First-principles data

| Crystal | Case | Functional | Remark | Core-level C 1s binding-energy shift (relative to C bonded to 3 H and Hf in gaseous Hf(MeCp)2Me(OMe)) [eV] |
|---|---|---|---|---|
| amorphous SiO2 bearing 4.1 silicon-bound CH3 groups per square nanometer | C atom (in a molecule with no bond to the surface; bonded to 3 H and Hf) of intact adsorbed Hf(MeCp)2Me(OMe), coverage = 0.69/nm2 | PBEsol ΔSCF on r2SCAN+rVV10 geometries | not checked against measurements; one small patch, and a learned potential made the glass | -0.73 |